Simulation summary

MgF2(110), reaction Mg* + 2 F* + 2 H(Me2amd)(g) → Mg vacancy + Mg(Me2amd)2(g) + 2 HF(g) (Me2amd = N,N'-dimethylacetamidinate) at a top Mg atom (originally bonded to 5 F), 1.58 nm² supercell by ωB97M-V//r2SCAN+rVV10 (remark: r2SCAN+rVV10 missed its lab check on which materials etch) -> overall ΔE per removed atom 6.18 eV
La,P-codoped polar orthorhombic HfO2 (Pca2₁) with 3.12% La and 3.12% P on the cation sites, fully relaxed, one Hf30LaPO64 SQS, uniform switching through the tetragonal P4_2/nmc structure by PBEsol (remark: not checked against measurements; the tetragonal structure is distorted) -> ferroelectric switching barrier 34.0 meV per formula unit, energy difference between the reversed and initial states at fixed dopant positions -11.6 meV per formula unit, spontaneous polarization Ps (half the switched charge along c) 46.8 μC/cm²